[DFT-HSE06] CaCuBi intermetallic (Pnma, orthorhombic), (0 1 0) face, 4.6 Å thin film (remark: doubtful: it includes the strain energy of another functional's geometry): surface energy = 0.7 J/m2
[DFT-HSE06] ScPd2Ni intermetallic (P4/mmm, tetragonal), neutral vacancy on the Pd sublattice, 32-atom supercell (remark: doubtful: the cells may be in different spin or electronic states, so their differences needn't come from the stated change): density of states within about 0.4 eV of the Fermi level = 0.227 states/eV per atom, spin polarisation near the Fermi level = -40.34 %, net spin moment of the cell = 5.821 μB, largest spin moment on one atom = 0.902 μB
[DFT (LDA)] Zr4CuAs (P4/mcc), (101) surface, 8.3 Å film (remark: doubtful: it includes the strain energy of another functional's geometry): surface energy = 2.0 J/m2
[vdW-DF-C09] BaPtZn3 intermetallic (Cmc21, orthorhombic), (0 1 0) face, 18.0 Å thin film: density of states within about 0.2 eV of the Fermi level = 0.488 states/eV per atom
[DFT-HSE06] Ga7N3Sb2As2 (P1): density = 6.002 g/cm³, mean distance to the nearest neighbour = 2.170 Å, lattice constant a = 6.421 Å, lattice constant b = 6.450 Å, lattice constant c = 6.456 Å, mean distance from As to its 4 nearest neighbours = 2.460 Å
[vdW-DF-cx] Ti2Pt3 (Cmcm), (001) surface, 9.2 Å film (remark: doubtful: it includes the strain energy of another functional's geometry): surface energy = 2.1 J/m2
[DFT-PBEsol] Rb4In2S5 (rubidium indium sulfide) (P-1, triclinic), Hg incorporated on the In sublattice (site 2 of 2), sublattice concentration 1/8: substitution energy = 2.4 eV
[DFT-HSE06] Sc8C3N (R-3m, rhombohedral), neutral vacancy on the Sc sublattice (next to 3 C), 24-atom cell, μi = μi(pure element) (remark: doubtful: it includes the strain energy of another functional's geometry): formation energy = 4.8 eV
[PET-OMat-S (machine-learned potential)] Cr23C6 (chromium carbide) (Fm-3m, cubic), Ga incorporated on the Cr sublattice (4-fold site), sublattice concentration 1/23: substitution energy = 0.5 eV
[BEEF-vdW] Cr2RhN (chromium rhodium nitride) (P-6m2, hexagonal), neutral Cr antisite on the Rh site, 36-atom supercell: density of states within about 0.4 eV of the Fermi level = 0.927 states/eV per atom
[EAM (force field)] CoPt2Ni3 intermetallic (Cm, monoclinic), (0 1 0) face, 6.6 Å thin film: surface energy = 2.5 J/m2
[DFT-r2SCAN] MgYSc4Se8 (magnesium yttrium scandium selenide) (R3m, rhombohedral), S incorporated on the Se sublattice (next to 1 Mg and 3 Sc), sublattice concentration 1/16: substitution energy = -0.3 eV
[DFT-r2SCAN] ScNi2In (Fm-3m), Ta substituting for Sc, 1 in 8: lattice constant a = 6.213 Å, mean distance from the doped site to its 8 nearest neighbours = 2.586 Å, change in volume per atom = -0.453 %
[DFT-PBEsol] NiGaO3 (nickel gallium oxide) (R-3, rhombohedral), (1 1 0) face, 8.0 Å thin film: electron affinity = 6.8 eV
[DFT-r2SCAN] Zr4InGe (zirconium indium germanide) (P4/mcc, tetragonal): formation energy = -0.5 eV/atom
[AM05] HfVZrCrN4 (Pmm2, orthorhombic): density of states within about 0.4 eV of the Fermi level = 0.489 states/eV per atom, spin polarisation near the Fermi level = 23.75 %, largest spin moment on one atom = 2.508 μB
[r2SCAN+rVV10] RuPtNi2Al2 intermetallic (P4mm, tetragonal), (1 1 0) face, 9.9 Å thin film: computed band gap = 0.0 eV
[r2SCAN+SOC] CuHgSI (Pna21, orthorhombic), (1 0 0) face, 10.6 Å thin film (remark: doubtful: it includes the strain energy of another functional's geometry): surface energy = 0.2 J/m2
[DFT-r2SCAN] TaNb2Mo2Si10 (Fmmm), neutral Mo vacancy, 45-atom cell, from the pure elements: formation energy = 5.0 eV
[DFT-PBEsol] FeAl3 (P42/mnm), (001) surface, 12.6 Å film: surface energy = 2.3 J/m2
[DFT-HSE06] Zn2InAl2 (I4/mmm), (100) surface, 9.9 Å film: work function = 4.4 eV
[DFT-PBEsol] BaCuSn (P4/nmm), Sr substituting for Ba, 1 in 8: density of states within about 0.4 eV of the Fermi level = 0.610 states/eV per atom
[DFT-HSE06] Nb2V2CN3 (P3m1, trigonal), (11-20) face, 5.8 Å thin film (remark: doubtful: the cells may be in different spin or electronic states, so their differences needn't come from the stated change): work function = 3.6 eV
[DFT (LDA)] Na2Cu3Ge4O12 (P-1) (remark: not the ground state): largest spin moment on one atom = 0.000 μB
[DFT-PBEsol] hcp Co (P63/mmc), Ga substituting for Co, 1 in 36: substitution energy = -0.5 eV
[DFT-HSE06] B1 InN, Br incorporated on the N sublattice, sublattice concentration 1/16: computed gap between filled and empty levels = 0.000 eV
[optB88-vdW] MgSc2Br6 (magnesium scandium bromide) (C2/m, monoclinic), two-dimensional structure, 1L: density of states within about 0.2 eV of the Fermi level = 0.660 states/eV per atom
[DFT-PBEsol] ordered In0.8Ga0.2As (I-4, tetragonal): elastic constant C44 = 38.07 GPa, Poisson's ratio (Hill average) = 0.287, Vickers hardness (empirical estimate) = 4.349 GPa, longitudinal speed of sound in a polycrystal = 4.169 km/s, transverse speed of sound in a polycrystal = 2.278 km/s, elastic Debye temperature = 252.0 K
[DFT-PBEsol] Fe3Ir8 intermetallic (C2/m, monoclinic), (1 0 0) face, 8.1 Å thin film: surface energy = 3.4 J/m2
[DFT-HSE06] La4Ni3PdZn2 intermetallic (Cm, monoclinic): volume = 21 Å³/atom
[DFT-HSE06] Ba2GaAsP (Pmmn, orthorhombic), neutral native As interstitial, 30-atom cell, μi = μi(pure element) (remark: doubtful: it includes the strain energy of another functional's geometry): formation energy = 0.4 eV
[DFT-PBEsol] BiFeO3 (bismuth iron oxide) (R-3, rhombohedral), Zn incorporated on the Bi sublattice, sublattice concentration 1/8 (remark: doubtful): substitution energy = -1.0 eV